Simulation summary

Q: What does DFT (r2SCAN) give for tantalum nitride (Ta₄N₅) (I4/m)?
A: The density of states within about 0.2 eV of the Fermi level is 0.165 states/eV per atom.

Q: What does DFT-PBEsol give for the Ta-Ir compound Ta₂Ir (I4/mmm) (-1% uniaxial deformation along [001])?
A: The density of states within about 0.2 eV of the Fermi level is 0.964 states/eV per atom, the mean Fermi velocity is 3.632 10⁵ m/s, the energy relative to the unstrained cell is 1.387 meV/atom and the uniaxial stress, positive in tension is -2.319 GPa.

Q: What does WC give for the Co-Ag-Ni compound Co₂AgNi₅ (P2) (biaxially strained by -0.75% in the (001) plane)?
A: The density of states within about 0.2 eV of the Fermi level is 1.252 states/eV per atom, the spin polarisation near the Fermi level is -72.80 % and the largest spin moment on one atom is 1.762 μB.

Task: estimate the DFT-PBEsol result for antiperovskite Sc₃InN (Pm3̄m) (+0.5% uniaxial deformation along [001]).
Answer: density of states within about 0.2 eV of the Fermi level 0.465 states/eV per atom, energy relative to the unstrained cell 0.251 meV/atom and uniaxial stress, positive in tension 1.038 GPa

Q: What does DFT (r2SCAN) give for Nb5Ag (Cmmm) (+1.6% uniaxial strain along [001], other dimensions held)?
A: The density of states within about 0.2 eV of the Fermi level is 0.925 states/eV per atom, the energy relative to the unstrained cell is 3.150 meV/atom and the uniaxial stress, positive in tension is 3.848 GPa.

Task: estimate the optB88-vdW result for platinum palladium silicide (PtPdSi₂) (P2₁/m).
Answer: density of states within about 0.2 eV of the Fermi level 0.254 states/eV per atom

Task: estimate the PBEsol+SOC result for Fe4PtPdNi2 (Cmmm) (at 10 GPa).
Answer: density of states within about 0.2 eV of the Fermi level 0.615 states/eV per atom, largest spin moment on one atom 2.627 μB and largest orbital moment on one atom, in size 0.048 μB

Q: What does DFT (r2SCAN) give for the Mn-Mo compound MnMo₇ (P4/mmm) (biaxially strained by +1.6% in the (100) plane)?
A: The density of states within about 0.2 eV of the Fermi level is 0.658 states/eV per atom, the spin polarisation near the Fermi level is 22.48 % and the largest spin moment on one atom is 3.007 μB.

Q: What does r2SCAN+SOC give for HgPt5Pd2 (I4/mmm)?
A: The density of states within about 0.2 eV of the Fermi level is 1.194 states/eV per atom.

Q: What does PBEsol+SOC give for the Pd-Co-Sn compound Pd₂CoSn (F4̄3m)?
A: The density of states within about 0.2 eV of the Fermi level is 1.207 states/eV per atom, the largest spin moment on one atom is 1.278 μB and the largest orbital moment on one atom, in size is 0.122 μB.

Q: What does hybrid DFT (HSE06) give for HfZrB4 (P6/mmm) (-3% biaxial strain in the (10-10) plane, other dimensions held)?
A: The density of states within about 0.2 eV of the Fermi level is 0.087 states/eV per atom, the energy relative to the unstrained cell is 40.77 meV/atom and the mean in-plane stress, positive in tension is -23.19 GPa.

Q: What does vdW-DF2 give for the In-Pd-Au-Sn compound In₂PdAu₃Sn₃ (P3m1)?
A: The density of states within about 0.2 eV of the Fermi level is 0.356 states/eV per atom.